Calculated properties

According to vdW-DF2, Ge3Hf3N8 (R3) has a hole effective mass (harmonic mean over directions) of 1.384 m_e.
According to PBE, La2ScInO6 (P21/c) (remark: doubtful) has a hole effective mass (harmonic mean over directions) of 1.579 m_e.
At the RPBE level, InGaAlP3 (Cm) (uniaxial ε_[010] = -4.5%, ε⊥ = 0) shows a hole effective mass (harmonic mean over directions) of 0.278 m_e.
At the PBEsol level, KCu2VSe4 (Ama2) (-2% (100) biaxial strain) shows a hole effective mass (harmonic mean over directions) of 0.916 m_e.
According to PBE, Pb2LaNbO6 (C2/m) (remark: doubtful) has a hole effective mass (harmonic mean over directions) of 0.879 m_e.
At the PBE level, ordered Sn1.5Ge0.5SiN4 (Pm) (remark: doubtful) shows a hole effective mass (harmonic mean over directions) of 1.951 m_e.
At the PBEsol level, ordered Al0.5Ga0.5Sb (P-4m2) shows a hole effective mass (harmonic mean over directions) of 0.064 m_e.
At the PBE+D3(BJ) level, gallium(II) sulfide (R-3m) (+2.4% (0001) biaxial strain) shows a hole effective mass (harmonic mean over directions) of 0.310 m_e, a strain-induced change in total energy of 9.093 meV/atom and a mean in-plane stress σ∥ (positive = tensile) of 2.822 GPa.